First-principles data

When LiZr$_3$C$_2$O$_2$ [R-3m] (wavelength: 633, thickness: 10) is calculated with DFT-r2SCAN, the variation of reflectance R with polarisation at 633 nm is 13 points.
We ran r²SCAN+rVV10 on CuSnCl$_3$ [R3c] and found that its atomic volume is 24.6 Å^3/atom.